DFT results

At the HSE06 hybrid DFT level, B1 rubidium bromide shows a theoretical band gap of 5.33 eV. Measurements on it find a band gap of 7.4 eV (rocksalt). At the DFT (PBE) level, K2SnO3 in Pnma (+4.5% biaxial strain in the (100) plane, other dimensions held) shows a theoretical band gap of 2.23 eV.